P at the Σ13 (510)[001] STGB in fcc Cu, segregation site: most compressed Cu, boundary area per solute atom = 0.98 nm² by r2SCAN (remark: this method missed its lab check) => dopant or impurity segregation energy, bulk Cu substitutional site as zero (negative if trapped) -0.67 eV
Ag at the coincidence interface of Cu(111) with two sheets of 2H-MoS2, substitution at the most open Cu site, coverage one solute per 1.04 nm², 19 and 12 surface cells matched, relative rotation 6.6°, MoS2 strained -0.2% and -0.2% by r2SCAN+rVV10 (remark: not checked against measurements; an idealized interface, with no sites tried inside the MoS2) => dopant or impurity segregation energy, bulk Cu substitutional site as zero (negative if trapped) -0.20 eV
interfacial Bi at coincident Cu(001)/TiN(001), Cu replaced by a solute atom 3.0 Å from the interface, coverage one solute per 0.83 nm², 13 and 9 surface cells matched, relative rotation 33.7°, TiN strained 1.5% and 1.5% by r2SCAN (remark: not checked against measurements; an idealized interface, with no sites tried inside the TiN) => dopant or impurity segregation energy, bulk Cu substitutional site as zero (negative if trapped) -0.85 eV